Calculations on Ba3VSe5 (I4/mcm) with r2SCAN+D4 yield a bulk modulus of 38 GPa.
With r2SCAN, we obtain for TlTaNb12O33 (Pmmm) a bulk modulus of 74 GPa.
Calculations on Tl2CuVSe4 (P2/c) with r2SCAN+rVV10 yield a bulk modulus of 26 GPa.
Calculations on WFePt2 (Pmmn) with r2SCAN yield a bulk modulus of 267 GPa.
With r2SCAN+D4, we obtain for ThPaSe4 (P2/m) a bulk modulus of 24 GPa.
Calculations on SrMn(PO4)2 (C2/m) with r2SCAN+U yield a bulk modulus of 83 GPa.
With r2SCAN+rVV10, we obtain for MoRe2As7 (Cmce) a bulk modulus of 175 GPa.
With r2SCAN, we obtain for K4Pt3Bi2 (P-62m) a bulk modulus of 49 GPa.
Calculations on GeSi2 (Pbam) with r2SCAN+rVV10 yield a bulk modulus of 86 GPa.
With r2SCAN, we obtain for antiperovskite Ti3AlN a bulk modulus of 174 GPa.
Calculations on Co2Ge3SbO12 (Cmm2) with r2SCAN+U yield a bulk modulus of 233 GPa.
Calculations on ReOsSi2P (Pbcn) with r2SCAN yield a bulk modulus of 247 GPa.